Relaxed structures from a DFT study of these cases:
- MoO2Cl2 adsorbed on a full inhibitor layer of octylphosphonic acid (bound by OctPO3H2 → PC8H18O3* + ½ H2; 5.0 per nm²) on bare TiN(100)
- the reaction [C8H17O3P]H* + MoO2Cl2 → [C8H17O3P]MoOCl2(OH)* at a full inhibitor layer of octylphosphonic acid (bound by OctPO3H2 → PC8H18O3* + ½ H2; 5.0 per nm²) on bare TiN(100)
- the reaction MoO2Cl2 → MoO2Cl* + Cl* at a full inhibitor layer of octylphosphonic acid (bound by OctPO3H2 → PC8H18O3* + ½ H2; 5.0 per nm²) on bare TiN(100)
- MoO2Cl2 adsorbed on a full inhibitor layer of octylphosphonic acid (bound by OctPO3H2 → PC8H18O3* + ½ H2; 5.0 per nm²), less one molecule per cell, on bare TiN(100)
- the reaction [C8H17O3P]H* + MoO2Cl2 → [C8H17O3P]MoOCl2(OH)* at a full inhibitor layer of octylphosphonic acid (bound by OctPO3H2 → PC8H18O3* + ½ H2; 5.0 per nm²), less one molecule per cell, on bare TiN(100)
- the reaction MoO2Cl2 → MoO2Cl* + Cl* at a full inhibitor layer of octylphosphonic acid (bound by OctPO3H2 → PC8H18O3* + ½ H2; 5.0 per nm²), less one molecule per cell, on bare TiN(100)

They can include metastable forms and reference structures, such as a clean host or a free molecule. Learned potentials proposed many of the starting structures, and made any amorphous part.

A slab (C64Cl2H144MoN80O26P8Ti80), relaxed in r2SCAN+rVV10 with the first 80 atoms held:
405
Lattice="13.3585 0 0 0 13.3585 0 0 0 32.5" pbc="T T F"
N 0 0 6
N 6.679 0 6
Ti 4.676 0.668 6
Ti 11.355 0.668 6
N 2.672 1.336 6
N 9.351 1.336 6
Ti 0.668 2.004 6
Ti 7.347 2.004 6
N 5.343 2.672 6
N 12.023 2.672 6
Ti 3.34 3.34 6
Ti 10.019 3.34 6
N 1.336 4.008 6
N 8.015 4.008 6
Ti 6.011 4.676 6
Ti 12.691 4.676 6
N 4.008 5.343 6
N 10.687 5.343 6
Ti 2.004 6.011 6
Ti 8.683 6.011 6
N 0 6.679 6
N 6.679 6.679 6
Ti 4.676 7.347 6
Ti 11.355 7.347 6
N 2.672 8.015 6
N 9.351 8.015 6
Ti 0.668 8.683 6
Ti 7.347 8.683 6
N 5.343 9.351 6
N 12.023 9.351 6
Ti 3.34 10.019 6
Ti 10.019 10.019 6
N 1.336 10.687 6
N 8.015 10.687 6
Ti 6.011 11.355 6
Ti 12.691 11.355 6
N 4.008 12.023 6
N 10.687 12.023 6
Ti 2.004 12.691 6
Ti 8.683 12.691 6
Ti 0 0 8.112
Ti 6.679 0 8.112
N 4.676 0.668 8.112
N 11.355 0.668 8.112
Ti 2.672 1.336 8.112
Ti 9.351 1.336 8.112
N 0.668 2.004 8.112
N 7.347 2.004 8.112
Ti 5.343 2.672 8.112
Ti 12.023 2.672 8.112
N 3.34 3.34 8.112
N 10.019 3.34 8.112
Ti 1.336 4.008 8.112
Ti 8.015 4.008 8.112
N 6.011 4.676 8.112
N 12.691 4.676 8.112
Ti 4.008 5.343 8.112
Ti 10.687 5.343 8.112
N 2.004 6.011 8.112
N 8.683 6.011 8.112
Ti 0 6.679 8.112
Ti 6.679 6.679 8.112
N 4.676 7.347 8.112
N 11.355 7.347 8.112
Ti 2.672 8.015 8.112
Ti 9.351 8.015 8.112
N 0.668 8.683 8.112
N 7.347 8.683 8.112
Ti 5.343 9.351 8.112
Ti 12.023 9.351 8.112
N 3.34 10.019 8.112
N 10.019 10.019 8.112
Ti 1.336 10.687 8.112
Ti 8.015 10.687 8.112
N 6.011 11.355 8.112
N 12.691 11.355 8.112
Ti 4.008 12.023 8.112
Ti 10.687 12.023 8.112
N 2.004 12.691 8.112
N 8.683 12.691 8.112
N -0.001 0 10.238
Ti 4.7 0.672 10.221
Ti 11.332 0.665 10.225
N 2.671 1.336 10.237
Ti 0.651 2.031 10.22
Ti 7.361 2.007 10.227
Ti 10.034 3.34 10.231
Ti 3.344 3.356 10.221
N 8.02 4.005 10.246
Ti 6.002 4.663 10.222
Ti 12.686 4.67 10.232
Ti 1.988 6.006 10.241
Ti 8.699 5.989 10.214
N 6.679 6.681 10.239
Ti 4.652 7.346 10.222
Ti 11.378 7.35 10.235
N 9.351 8.015 10.238
Ti 0.682 8.684 10.231
Ti 7.331 8.71 10.22
Ti 3.35 10.015 10.225
Ti 10.023 10.034 10.221
N 1.337 10.683 10.248
Ti 12.679 11.339 10.228
Ti 6.006 11.352 10.224
Ti 2.016 12.667 10.212
Ti 8.669 12.686 10.239
N 6.682 0.001 10.266
N 9.349 1.334 10.264
N 5.348 2.671 10.253
N 12.019 2.667 10.264
N 1.334 4.01 10.263
N 4 5.347 10.256
N 10.694 5.346 10.256
N 0.002 6.678 10.265
N 2.668 8.012 10.267
N 5.341 9.347 10.262
N 12.027 9.348 10.254
N 8.013 10.69 10.26
N 4.011 12.024 10.25
N 10.68 12.026 10.257
Ti 2.674 1.335 12.217
Ti 6.679 6.673 12.221
Ti 9.351 8.017 12.218
Ti 0 13.356 12.219
N 11.364 0.64 12.294
N 4.659 0.697 12.283
N 0.673 1.983 12.342
N 7.355 1.997 12.295
N 3.348 3.318 12.295
N 10.023 3.352 12.313
N 6.006 4.7 12.291
N 12.695 4.657 12.306
N 1.988 6.019 12.328
N 8.682 6.031 12.326
N 4.69 7.322 12.287
N 11.343 7.371 12.323
N 0.678 8.674 12.302
N 7.353 8.667 12.343
N 3.338 10.032 12.298
N 10.023 9.997 12.296
Ti 1.351 10.703 12.347
N 6.014 11.339 12.286
N 12.686 11.378 12.312
N 1.997 12.707 12.322
N 8.668 12.705 12.326
Ti 6.673 0.01 12.409
Ti 9.352 1.336 12.386
Ti 5.366 2.703 12.351
Ti 12.033 2.659 12.409
Ti 1.317 3.98 12.4
Ti 8.046 4.025 12.355
Ti 3.97 5.334 12.357
Ti 10.684 5.35 12.368
Ti 13.354 6.683 12.376
Ti 2.674 8.014 12.413
Ti 5.36 9.344 12.415
Ti 12.041 9.37 12.351
Ti 7.995 10.672 12.397
Ti 3.991 12.018 12.373
Ti 10.662 12.009 12.357
O 7.943 3.995 14.333
O 4.113 12.124 14.339
O 9.563 1.384 14.444
O 11.888 2.455 14.406
O 5.621 2.924 14.442
O 1.506 3.967 14.403
O 10.828 5.445 14.424
O 2.926 8.068 14.389
O 5.212 9.196 14.391
O 12.291 9.553 14.434
O 1.253 10.653 14.393
O 8.151 10.724 14.394
O 6.374 13.33 14.382
O 3.725 5.195 14.456
O 13.113 6.613 14.469
O 10.435 11.833 14.461
H 5.073 5.291 15.028
H 4.848 1.785 15.113
P 6.659 3.838 15.12
H 11.758 11.874 15.116
P 5.076 13.005 15.124
P 10.667 2.101 15.244
P 11.812 6.3 15.227
H 11.566 8.438 15.164
P 3.994 8.781 15.217
P 13.326 10.416 15.179
H 8.749 0.175 15.332
H 10.119 4.173 15.3
P 2.499 4.731 15.265
O 6.049 5.272 15.323
H 1.1 6.357 15.333
H 2.701 10.48 15.298
P 9.173 11.439 15.259
O 4.327 0.995 15.458
O 12.7 11.814 15.507
O 11.112 7.652 15.615
O 10.09 3.396 15.914
O 1.799 5.965 15.93
O 3.325 10.02 15.91
O 8.611 12.745 15.92
H 11.532 0.188 16.316
H 5.202 7.049 16.282
H 9.946 9.464 16.298
H 3.571 2.908 16.351
H 0.981 8.753 16.445
H 12.768 4.581 16.479
H 6.123 11.414 16.456
H 7.746 2.39 16.6
C 4.551 7.85 16.635
C 11.095 1.121 16.669
C 7.064 3.232 16.746
C 2.965 3.749 16.689
C 0.346 9.604 16.72
C 9.492 10.386 16.67
C 5.443 12.239 16.687
C 12.155 5.446 16.762
H 2.023 3.316 17.047
H 8.467 4.854 17.037
H 8.491 10.098 17.016
H 11.201 5.033 17.101
H 3.67 7.391 17.093
H 6.122 9.244 17.121
H 12.766 9.187 17.099
H 4.522 11.793 17.068
H 6.829 0.446 17.185
H 10.151 0.858 17.158
H 12.983 2.038 17.2
H 6.158 2.842 17.219
H 4.576 4.981 17.442
H 1.862 11.009 17.401
H 11.278 11.31 17.479
C 7.716 4.311 17.616
H 0.324 6.775 17.562
C 5.299 8.735 17.636
C 12.03 1.785 17.678
C 6.062 13.211 17.685
C 3.653 4.523 17.815
C 1.022 10.443 17.807
C 10.295 10.979 17.828
H 6.957 5.045 17.902
C 12.803 6.229 17.905
H 5.293 0.551 18.035
H 11.589 2.725 18.027
H 4.627 9.52 17.996
H 3.007 5.35 18.13
H 0.31 11.174 18.2
H 9.788 11.874 18.205
H 12.092 6.971 18.287
H 6.622 7.263 18.496
H 2.155 8.752 18.471
H 7.403 11.754 18.507
H 12.777 13.312 18.526
H 9.102 2.968 18.553
H 0.504 4.497 18.61
H 10.946 9.064 18.572
H 4.623 2.822 18.741
C 5.853 7.971 18.831
C 12.254 0.856 18.865
C 8.362 3.72 18.858
C 1.512 9.523 18.919
C 6.698 12.512 18.873
C 3.986 3.667 19.034
C 13.213 5.279 19.027
C 10.474 9.975 18.964
H 11.274 0.516 19.228
H 8.204 0.648 19.187
H 9.811 5.286 19.17
H 5.057 7.369 19.286
H 0.653 8.985 19.341
H 9.488 9.663 19.334
H 3.069 3.222 19.439
H 7.605 3.183 19.444
H 12.323 4.757 19.404
H 7.184 9.563 19.395
H 5.935 11.973 19.448
H 3.161 10.713 19.641
H 0.653 1.783 19.727
C 9.032 4.762 19.741
H 5.573 4.967 19.661
H 12.271 10.871 19.741
C 7.435 0.128 19.776
H 1.487 6.438 19.823
C 6.433 8.919 19.872
C 13.001 1.482 20.033
H 8.295 5.526 20.018
C 2.275 10.204 20.044
H 6.736 0.903 20.116
C 4.687 4.494 20.104
C 11.302 10.523 20.118
C 0.572 5.952 20.188
H 5.639 9.595 20.214
H 12.487 2.404 20.333
H 4.028 5.321 20.402
H 1.657 10.989 20.497
H 10.811 11.414 20.529
H 13.304 6.758 20.593
H 8.778 12.052 20.644
H 10.376 3.398 20.726
H 3.336 8.434 20.652
H 7.889 7.599 20.752
H 12.045 8.632 20.826
H 1.518 4.152 20.899
C 9.632 4.159 21.002
C 8.08 12.829 20.983
H 0.364 13.048 20.994
H 5.756 2.884 21.06
C 7.055 8.234 21.079
C 2.693 9.199 21.112
C 13.07 0.541 21.229
C 11.538 9.517 21.236
H 9.55 1.018 21.296
C 5.115 3.729 21.348
C 0.916 4.976 21.305
Cl 3.886 0.073 21.382
H 12.071 0.116 21.394
H 11.086 5.701 21.416
H 8.846 3.62 21.548
H 6.32 7.558 21.535
H 1.8 8.663 21.461
H 10.575 9.159 21.623
H 7.311 12.309 21.567
H 13.35 4.514 21.674
H 8.326 9.864 21.676
H 4.238 3.291 21.839
H 6.728 5.071 21.82
C 8.803 0.463 21.881
C 10.269 5.179 21.934
H 4.301 10.342 21.986
H 13.311 10.486 21.984
H 2.61 6.029 22.124
C 7.558 9.221 22.124
H 8.08 1.211 22.231
H 9.528 5.95 22.181
C 5.864 4.623 22.329
C 3.403 9.8 22.315
H 1.188 1.592 22.411
H 6.74 9.894 22.413
C 12.364 10.092 22.378
C 0.168 1.199 22.521
C 1.659 5.608 22.474
H 5.216 5.464 22.613
H 12.895 2.076 22.716
H 10.313 12.558 22.743
H 2.754 10.55 22.781
H 11.84 10.955 22.806
H 1.081 6.459 22.857
H 4.451 8.011 22.879
H 11.531 3.782 22.968
H 8.907 7.845 23.074
H 13.209 8.242 23.052
C 9.475 13.178 23.085
H 2.486 3.77 23.22
C 10.793 4.554 23.22
H 6.994 3.078 23.307
C 3.79 8.751 23.35
C 8.122 8.552 23.37
C 12.659 9.088 23.482
H 10.679 1.534 23.647
C 6.34 3.914 23.589
C 1.923 4.625 23.606
H 2.891 8.2 23.65
H 8.772 12.49 23.564
H 0.804 12.794 23.579
Mo 4.062 0.237 23.656
C 0.093 0.256 23.715
H 9.972 4.028 23.72
H 12.255 6.08 23.696
H 12.46 13.151 23.731
H 7.335 7.951 23.841
H 11.715 8.674 23.854
H 9.505 10.123 23.93
H 0.967 4.217 23.957
H 7.935 5.318 24.038
C 9.961 0.845 24.099
O 3.651 1.803 24.14
H 5.482 3.47 24.101
C 11.414 5.566 24.169
Cl 6.212 13.16 24.232
H 5.362 9.898 24.314
H 1.045 10.101 24.288
H 3.638 5.653 24.445
C 8.688 9.547 24.373
O 3.055 12.476 24.416
H 9.122 1.439 24.472
C 7.08 4.85 24.535
H 10.685 6.327 24.46
C 4.464 9.335 24.583
C 0.094 9.688 24.634
H 7.923 10.257 24.696
C 2.678 5.243 24.773
H 6.422 5.653 24.878
H 10.446 0.375 24.956
C 0.349 0.954 25.042
H 1.32 1.455 25.047
H 11.783 5.091 25.08
H 3.794 10.022 25.105
H 12.898 10.503 25.105
H 12.943 1.714 25.231
H 2.109 6.06 25.223
H 4.76 8.552 25.285
H 9.076 9.046 25.263
H 7.451 4.324 25.417
H 0.313 8.944 25.402
H 2.881 4.503 25.549
H 0.334 0.248 25.874

A slab (C64H144N80O24P8Ti80), relaxed in r2SCAN+rVV10 with the first 80 atoms held:
400
Lattice="13.3585 0 0 0 13.3585 0 0 0 32.5" pbc="T T F"
N 0 0 6
N 6.679 0 6
Ti 4.676 0.668 6
Ti 11.355 0.668 6
N 2.672 1.336 6
N 9.351 1.336 6
Ti 0.668 2.004 6
Ti 7.347 2.004 6
N 5.343 2.672 6
N 12.023 2.672 6
Ti 3.34 3.34 6
Ti 10.019 3.34 6
N 1.336 4.008 6
N 8.015 4.008 6
Ti 6.011 4.676 6
Ti 12.691 4.676 6
N 4.008 5.343 6
N 10.687 5.343 6
Ti 2.004 6.011 6
Ti 8.683 6.011 6
N 0 6.679 6
N 6.679 6.679 6
Ti 4.676 7.347 6
Ti 11.355 7.347 6
N 2.672 8.015 6
N 9.351 8.015 6
Ti 0.668 8.683 6
Ti 7.347 8.683 6
N 5.343 9.351 6
N 12.023 9.351 6
Ti 3.34 10.019 6
Ti 10.019 10.019 6
N 1.336 10.687 6
N 8.015 10.687 6
Ti 6.011 11.355 6
Ti 12.691 11.355 6
N 4.008 12.023 6
N 10.687 12.023 6
Ti 2.004 12.691 6
Ti 8.683 12.691 6
Ti 0 0 8.112
Ti 6.679 0 8.112
N 4.676 0.668 8.112
N 11.355 0.668 8.112
Ti 2.672 1.336 8.112
Ti 9.351 1.336 8.112
N 0.668 2.004 8.112
N 7.347 2.004 8.112
Ti 5.343 2.672 8.112
Ti 12.023 2.672 8.112
N 3.34 3.34 8.112
N 10.019 3.34 8.112
Ti 1.336 4.008 8.112
Ti 8.015 4.008 8.112
N 6.011 4.676 8.112
N 12.691 4.676 8.112
Ti 4.008 5.343 8.112
Ti 10.687 5.343 8.112
N 2.004 6.011 8.112
N 8.683 6.011 8.112
Ti 0 6.679 8.112
Ti 6.679 6.679 8.112
N 4.676 7.347 8.112
N 11.355 7.347 8.112
Ti 2.672 8.015 8.112
Ti 9.351 8.015 8.112
N 0.668 8.683 8.112
N 7.347 8.683 8.112
Ti 5.343 9.351 8.112
Ti 12.023 9.351 8.112
N 3.34 10.019 8.112
N 10.019 10.019 8.112
Ti 1.336 10.687 8.112
Ti 8.015 10.687 8.112
N 6.011 11.355 8.112
N 12.691 11.355 8.112
Ti 4.008 12.023 8.112
Ti 10.687 12.023 8.112
N 2.004 12.691 8.112
N 8.683 12.691 8.112
N -0.001 0.001 10.239
Ti 4.697 0.67 10.229
Ti 11.332 0.666 10.224
N 2.671 1.336 10.238
Ti 0.655 2.032 10.222
Ti 7.364 2.004 10.23
N 5.348 2.669 10.248
Ti 10.03 3.337 10.227
Ti 3.343 3.355 10.22
N 8.018 4.004 10.247
Ti 6.003 4.661 10.223
Ti 12.686 4.673 10.227
Ti 1.99 6.005 10.239
Ti 8.697 5.986 10.211
N 6.679 6.681 10.235
Ti 4.656 7.348 10.221
Ti 11.378 7.349 10.221
N 9.35 8.015 10.234
Ti 0.679 8.686 10.23
Ti 7.331 8.712 10.217
N 12.025 9.349 10.248
Ti 3.347 10.022 10.232
Ti 10.024 10.037 10.219
Ti 12.68 11.341 10.231
Ti 6.004 11.352 10.228
Ti 2.016 12.666 10.217
Ti 8.67 12.684 10.244
N 6.682 0 10.265
N 9.349 1.332 10.268
N 12.021 2.668 10.261
N 1.335 4.011 10.264
N 4.003 5.348 10.251
N 10.692 5.345 10.253
N 0.003 6.679 10.266
N 2.669 8.014 10.259
N 5.339 9.35 10.259
N 1.336 10.684 10.255
N 8.012 10.691 10.26
N 4.011 12.026 10.255
N 10.681 12.026 10.26
Ti 0.002 0 12.218
Ti 2.673 1.338 12.219
Ti 6.68 6.68 12.214
Ti 9.347 8.014 12.21
N 11.371 0.644 12.291
N 4.664 0.695 12.307
N 7.358 1.993 12.3
Ti 5.362 2.693 12.334
N 3.347 3.319 12.295
N 10.016 3.352 12.298
Ti 8.035 4.022 12.342
N 6.012 4.701 12.308
N 12.698 4.659 12.289
Ti 3.992 5.335 12.343
N 1.995 6.025 12.327
N 8.678 6.028 12.329
N 4.691 7.327 12.293
N 11.335 7.372 12.293
N 0.674 8.673 12.3
N 7.351 8.665 12.342
Ti 12.032 9.366 12.34
N 3.333 10.033 12.311
N 10.022 9.997 12.293
N 6.015 11.342 12.298
N 12.685 11.378 12.322
N 1.995 12.706 12.338
N 8.668 12.698 12.336
Ti 6.672 0.005 12.375
Ti 9.353 1.328 12.408
N 0.675 1.99 12.352
Ti 12.037 2.67 12.401
Ti 1.328 3.993 12.402
Ti 10.672 5.347 12.381
Ti -0.001 6.684 12.403
Ti 2.678 8.016 12.363
Ti 5.355 9.349 12.393
Ti 1.343 10.7 12.357
Ti 8 10.663 12.392
Ti 3.993 12.025 12.377
Ti 10.66 12.01 12.364
O 9.615 1.355 14.398
O 11.866 2.548 14.385
O 5.602 2.868 14.409
O 7.941 3.941 14.403
O 1.523 4.06 14.423
O 3.803 5.188 14.445
O 10.815 5.435 14.356
O 13.086 6.614 14.39
O 2.915 8.062 14.429
O 5.192 9.232 14.398
O 12.228 9.509 14.41
O 1.21 10.585 14.437
O 8.178 10.645 14.399
O 4.128 12.146 14.364
O 10.416 11.856 14.5
O 6.409 13.31 14.48
H 4.826 1.779 15.111
H 5.106 5.179 15.113
P 10.683 2.067 15.219
P 6.649 3.696 15.169
P 11.834 6.227 15.169
H 11.523 8.336 15.182
P 3.994 8.816 15.23
P 13.271 10.32 15.195
H 11.737 11.82 15.173
P 5.073 13 15.185
H 9.358 3.731 15.348
P 2.539 4.823 15.25
H 2.174 6.932 15.265
H 2.603 10.435 15.334
P 9.161 11.405 15.272
H 7.735 13.018 15.333
O 4.356 0.998 15.548
O 6.033 5.088 15.541
O 12.662 11.705 15.595
O 11.14 7.553 15.68
H 0 0.882 15.872
O 1.982 6.152 15.865
O 3.288 10.029 15.93
O 8.45 12.639 15.927
O 9.973 3.26 15.965
H 12.808 4.424 16.234
H 5.016 6.947 16.219
H 10.072 9.477 16.242
H 11.086 0.067 16.446
H 7.69 2.032 16.437
H 3.376 2.932 16.419
H 0.807 8.515 16.35
H 5.968 11.304 16.523
C 11.347 1.113 16.6
C 12.197 5.25 16.618
C 4.573 7.86 16.618
C 7.008 2.849 16.697
C 2.887 3.863 16.72
C 0.224 9.381 16.686
C 9.584 10.355 16.668
C 5.34 12.173 16.748
C 12.862 1.277 16.762
H 13.115 2.342 16.792
H 11.239 4.801 16.891
H 6.458 8.871 16.859
H 6.075 2.389 17.034
H 12.613 8.981 16.997
H 8.611 10 17.033
H 4.36 11.773 17.023
H 1.973 0.289 17.06
H 1.891 3.572 17.073
H 3.703 7.567 17.21
H 8.367 4.388 17.411
H 10.816 1.441 17.498
H 4.606 4.946 17.474
C 5.605 8.582 17.484
H 1.774 10.632 17.537
H 11.26 11.487 17.47
H 6.908 0.011 17.643
H 0.48 6.249 17.61
C 7.594 3.722 17.804
C 3.644 4.576 17.84
C 12.838 5.885 17.846
C 10.395 10.93 17.84
H 5.178 9.503 17.891
C 0.906 10.061 17.869
C 5.916 12.991 17.899
C 0.072 0.589 18
C 1.594 0.679 18.013
H 1.881 1.735 18.032
H 13.121 12.897 18.007
H 5.28 0.505 18.084
H 6.806 4.367 18.205
H 3.074 5.458 18.152
H 6.416 6.731 18.197
H 12.248 6.749 18.174
H 9.049 12.563 18.179
H 0.215 10.77 18.337
H 1.838 8.188 18.353
H 10.808 10.084 18.401
H 9.012 2.278 18.514
H 13.32 3.918 18.587
C 6.071 7.683 18.62
H 4.481 2.804 18.741
H 8.06 8.464 18.848
C 9.572 11.811 18.774
H 13.013 1.051 18.904
C 8.185 2.874 18.921
C 1.352 9.015 18.886
H 6.615 11.256 18.937
H 3.389 0.067 18.983
C 3.882 3.674 19.045
C 12.906 4.859 18.976
H 2.101 12.253 19.112
H 8.795 11.195 19.245
C 6.016 12.145 19.163
C 2.311 13.326 19.153
H 7.433 2.156 19.27
H 11.885 4.616 19.305
H 5.212 7.438 19.26
H 2.923 3.269 19.394
H 0.47 8.573 19.369
H 3.205 9.938 19.432
H 5.02 11.778 19.444
H 11.192 13.086 19.391
C 7.184 8.267 19.479
H 9.348 4.492 19.725
H 5.451 4.925 19.843
H 1.429 5.387 19.872
H 6.871 9.235 19.893
C 2.312 9.544 19.937
C 10.383 12.514 19.857
H 10.07 8.565 19.998
H 7.602 13.305 20.018
C 8.669 3.71 20.092
C 4.567 4.387 20.204
C 0.378 5.295 20.174
H 7.774 6.339 20.184
H 10.183 6.826 20.184
C 6.643 12.882 20.336
H 3.066 7.585 20.403
H 9.742 13.255 20.35
H 7.81 4.235 20.527
H 0.069 6.295 20.499
H 1.861 10.391 20.466
H 11.712 10.93 20.491
H 6.016 0.382 20.613
C 2.011 0.474 20.56
H 2.089 1.569 20.588
H 3.894 5.157 20.603
C 7.552 7.321 20.615
C 10.068 7.763 20.744
H 0.977 0.236 20.84
H 10.279 2.458 20.798
H 5.745 2.748 20.939
C 2.732 8.482 20.944
C 10.967 11.604 20.931
H 0.409 3.3 20.987
H 12.19 8.047 21.149
C 9.361 2.917 21.19
H 6.667 7.181 21.248
H 3.994 0.131 21.3
C 4.982 3.439 21.322
C 0.263 4.328 21.345
H 4.701 9.273 21.272
H 10.171 10.962 21.334
H 7.498 11.144 21.261
H 8.713 2.086 21.5
C 8.732 7.748 21.48
H 1.859 8.169 21.533
H 2.91 12.142 21.541
H 4.127 2.812 21.609
C 6.873 11.998 21.555
C 2.967 13.236 21.589
H 12.597 4.364 21.74
C 11.246 7.942 21.69
H 12.363 13.069 21.664
H 8.545 8.743 21.908
C 3.843 8.945 21.875
H 5.918 11.573 21.893
H 13.218 10.085 21.976
H 2.271 4.459 22.096
H 10.331 4.613 22.093
C 11.587 12.407 22.071
H 6.305 4.86 22.257
H 4.618 6.989 22.268
H 8.809 7.061 22.333
H 11.12 8.836 22.306
H 8.446 13.239 22.326
C 9.69 3.776 22.402
H 11.342 7.086 22.364
H 3.51 9.83 22.435
H 0.849 11.469 22.432
C 1.25 4.607 22.47
H 10.817 13.07 22.483
C 5.519 4.152 22.555
C 7.548 12.733 22.704
H 8.765 4.233 22.777
H 1.187 5.663 22.765
C 4.301 7.866 22.845
C 0.07 10.788 22.783
C 2.715 0.348 23.013
H 4.721 4.761 22.998
H 6.885 0.169 23.071
H 2.861 1.427 23.099
H 11.307 2.586 23.169
H 6.927 2.658 23.185
H 6.294 8.662 23.161
C 12.184 11.567 23.197
H 1.69 0.131 23.33
H 0.966 2.678 23.365
C 10.363 3.01 23.532
H 3.45 7.533 23.451
H 8.601 11.034 23.485
C 6.076 3.204 23.609
H 0.48 10.216 23.618
H 11.419 10.877 23.574
C 1.027 3.723 23.69
C 5.436 8.323 23.75
H 3.392 13.223 23.722
H 9.732 2.156 23.81
H 5.321 2.446 23.851
C 7.947 11.829 23.863
H 12.437 12.224 24.036
H 0.053 3.958 24.131
H 3.094 3.594 24.331
H 7.057 11.326 24.258
H 5.779 7.521 24.407
H 5.121 9.159 24.379
H 11.226 4.75 24.494
H 7.235 4.71 24.649
H 9.57 13.059 24.604
C 2.119 3.873 24.74
C 10.619 3.879 24.755
C 6.503 3.931 24.876
C 8.656 12.588 24.977
H 2.193 4.908 25.083
H 9.68 4.25 25.172
H 8.017 0.021 25.377
H 5.648 4.416 25.354
H 11.141 3.331 25.542
H 1.932 3.244 25.612
H 6.954 3.252 25.603
H 8.935 11.933 25.804
